ordered Hf₀.₇₅Zr₀.₂₅O₂ (P4/mmm) was studied in PBEsol (remark: doubtful), where its reciprocal of the direction-averaged inverse hole effective mass equals 0.706 m_e.
Within r²SCAN+rVV10, AlBr₄Li (P4̄m2) is found to have a reciprocal of the direction-averaged inverse hole effective mass of 0.757 m_e.
Within PBE, HfSi7C8 (Pm) is found to have a reciprocal of the direction-averaged inverse hole effective mass of 1.450 m_e.
HfS₂ (Pca2₁) was studied in PBE, where its reciprocal of the direction-averaged inverse hole effective mass equals 0.374 m_e.
Within PBEsol, Pb2ZrTiO6 (Pmm2) (+1.6% biaxial strain in the (001) plane) (remark: doubtful) is found to have a reciprocal of the direction-averaged inverse hole effective mass of 0.538 m_e.
Within PBE, Ag₂HfO₆W (C2) is found to have a reciprocal of the direction-averaged inverse hole effective mass of 1.501 m_e.
Sr2AlNbO6 (P4/mmm) was studied in PBE (remark: doubtful), where its reciprocal of the direction-averaged inverse hole effective mass equals 1.284 m_e.
Within LDA, PbS₂Zn (P3m1) is found to have a reciprocal of the direction-averaged inverse hole effective mass of 0.486 m_e, a C11 of 84.31 GPa, a C12 of 36.82 GPa, a C13 of 25.59 GPa and a C33 of 68.00 GPa.
Within PBE+D3(BJ), ordered GaSe₀.₈₇₅S₀.₁₂₅ (P3m1) (-1.2% equibiaxial strain in (0001)) is found to have a reciprocal of the direction-averaged inverse hole effective mass of 0.266 m_e, an elastic strain energy of 2.754 meV atom⁻¹ and a mean biaxial stress (tension positive) of -1.433 GPa.
As₄B₂Ba₃ (P2₁2₁2₁) was studied in r2SCAN, where its reciprocal of the direction-averaged inverse hole effective mass equals 1.682 m_e.
Within PBEsol, SrZrCO (P3m1) is found to have a reciprocal of the direction-averaged inverse hole effective mass of 1.548 m_e.
PbTe (Cmcm) was studied in r2SCAN, where its reciprocal of the direction-averaged inverse hole effective mass equals 0.179 m_e. As measured, PbTe (halite, Fm-3m) has a hole mass of 0.14 m_e (density-of-states).
In₂O₃ (C2/m) was studied in r2SCAN (remark: doubtful), where its reciprocal of the direction-averaged inverse hole effective mass equals 3.673 m_e.
Ge₅Si₇ (P3m1) was studied in PBE, where its reciprocal of the direction-averaged inverse hole effective mass equals 0.132 m_e.
Within r2SCAN, GaInO₃ (Cm) (-2.4% [010] uniaxial strain) is found to have a reciprocal of the direction-averaged inverse hole effective mass of 3.980 m_e.
β-ClCs was studied in LDA (remark: doubtful), where its reciprocal of the direction-averaged inverse hole effective mass equals 1.586 m_e.
Within PBEsol, Na₆O₈SnW (P2) (+2.4% equibiaxial strain in (001)) (remark: doubtful) is found to have a reciprocal of the direction-averaged inverse hole effective mass of 2.604 m_e.
Li2CrO4 (Cmcm) was studied in LDA, where its reciprocal of the direction-averaged inverse hole effective mass equals 1.898 m_e.
Within rev-vdW-DF2, MoS₅Se₃W₃ (Pm) (at 4 GPa) is found to have a reciprocal of the direction-averaged inverse hole effective mass of 0.691 m_e.
HfZrTi2O8 (Cmm2) (-1% uniaxial strain along [100]) was studied in r2SCAN, where its reciprocal of the direction-averaged inverse hole effective mass equals 2.230 m_e, its elastic strain energy equals 1.475 meV atom⁻¹ and its tension-positive uniaxial stress equals -4.133 GPa.
HfO₈Sn₂Zr (Pm) was studied in PBEsol (remark: doubtful), where its reciprocal of the direction-averaged inverse hole effective mass equals 7.468 m_e.
m-Li₂O₃Zr (-1% equibiaxial strain in (001)) was studied in RPBE (remark: doubtful), where its reciprocal of the direction-averaged inverse hole effective mass equals 1.481 m_e.
CdF₃Rb (Pm3̄m) (-0.75% equibiaxial strain in (110)) was studied in WC (remark: doubtful), where its reciprocal of the direction-averaged inverse hole effective mass equals 0.962 m_e.
Within BLYP, ordered Sn₁.₅Ge₁.₅N₄ (Pm) (+0.75% equibiaxial strain in (001)) (remark: doubtful) is found to have a reciprocal of the direction-averaged inverse hole effective mass of 2.845 m_e.
A 2D sheet of O₆Pb₅Sn was studied in PBE, where its reciprocal of the direction-averaged inverse hole effective mass equals 6.615 m_e and its average two-dimensional elastic modulus E2D equals 17.49 N/m.
Ba₂O₆SeSr (Fm3̄m) was studied in PBEsol (remark: doubtful), where its reciprocal of the direction-averaged inverse hole effective mass equals 1.886 m_e.
Within r2SCAN, cubic perovskite CaO₃Sn (Pm3̄m) (remark: doubtful) is found to have a reciprocal of the direction-averaged inverse hole effective mass of 1.034 m_e.
Within r2SCAN, Mo3WS8 (Imm2) (+0.5% uniaxial strain along [100]) is found to have a reciprocal of the direction-averaged inverse hole effective mass of 0.658 m_e.
MgPb₂Se₂Te (Imm2) was studied in PBEsol, where its reciprocal of the direction-averaged inverse hole effective mass equals 0.177 m_e.
Within WC, AlGaIn₂O₆ (P6̄m2) (-2.25% equibiaxial strain in (0001)) (remark: doubtful) is found to have a reciprocal of the direction-averaged inverse hole effective mass of 2.068 m_e.
Within TPSS, GaHfO₆Ta (P4₂nm) (at 7.5 GPa) is found to have a reciprocal of the direction-averaged inverse hole effective mass of 1.813 m_e.
Within r2SCAN, t-O₂Zr (shear strain of +3% between the [001] and [100] directions) (remark: doubtful) is found to have a reciprocal of the direction-averaged inverse hole effective mass of 1.540 m_e.